| Formula | Case | Functional | Remark | Result |
|---|---|---|---|---|
| H-terminated Si(001)-(2×1) except at the reaction site | reaction SiH3CH3(g) → SiH2CH3* + H* (dissociative adsorption) at the two atoms of one dimer (bare Si and bare Si), 2.36 nm² simulation cell | HSE06-D3(BJ)//r2SCAN+rVV10 | not checked against measurements | adsorption energy of the reactant before it reacts (negative values mean binding) -0.59 eV; reaction energy with the separated reactants as the zero of energy, to the product -2.53 eV |
| Si0.5Ge0.5(100)-(2×1), with one F on each dimer atom | etch step (*Ge)(*GeF)(*Si)SiF + HF(g) → (*Ge)(*Si)SiF2 + *GeHF (HF breaking the Si-Ge dimer bond), starting geometry around one Si atom: bonds of 1.59 Å (Si-F), 2.36 Å (Si-Si), 2.39 and 2.47 Å (Si-Ge), in a cell of 1.22 nm² | r2SCAN+rVV10 | not checked against measurements; one random arrangement of the alloy | ΔE_ads before reaction (negative if bound) -0.50 eV; reaction energy with the separated reactants as the zero of energy -1.78 eV |
| α-cristobalite SiO2(101) with 4.9 F per nm² | etch step (*O)2SiF2 + HCl(g) → (*O)SiClF2 + *OH (HCl breaking the Si-O back bond; once the site has reacted with 1 HF), 1.63 nm² cell | r2SCAN+rVV10 | not checked against measurements | ΔE_ads prior to reaction (< 0 when bound) -0.22 eV; product energy minus the sum of the isolated reactant energies 0.32 eV; product energy relative to the separated reactants at the best site found -0.02 eV |
| amorphous Si3N4 surface bearing 4.3 fluorine atoms and 4.3 NH groups per square nanometer | etch step (*N)2SiF2 + HCl(g) → (*N)SiClF2 + *NH (HCl breaking the Si-N back bond; once the site has reacted with 1 HF), Si site with initial bond lengths Si-F 1.58, 1.58 Å and Si-N 1.72, 1.74 Å, breaking the 1.72 Å bond, 1.16 nm² cell | r2SCAN+rVV10 | not checked against measurements; one patch of a glass that a learned potential made; one site of one small amorphous model; the surface is metastable, as it has a lower form | ΔE_ads prior to reaction (< 0 when bound) -0.33 eV; product energy relative to the separated reactants at the best site found -0.98 eV |
| amorphous InGaZnO4 with an unpassivated surface | etch step HF(g) → F (on 1 Ga) + H (on 1 O) (HF splitting its H-F bond, starting over Ga and O), in-plane supercell area: 1.16 nm2 | r2SCAN+rVV10 | not checked against measurements; one patch of a glass that a learned potential made | ΔE_ads before reaction (negative if bound) -0.58 eV; reaction energy with the separated reactants as the zero of energy -1.83 eV |